DFT results

| crystal | space group | method | formation energy per atom [eV per atom] |
|---|---|---|---|
| CuRaS₃ | P2₁ | r2SCAN+rVV10 | -1.03 |
| ZrAsSe | P4/nmm | r2SCAN meta-GGA | -1.19 |
| MnLi₃NaN₃ | R3̄ | r2SCAN meta-GGA | -0.53 |
| Ti12ZnSn3 | Pmmm | r2SCAN meta-GGA | -0.27 |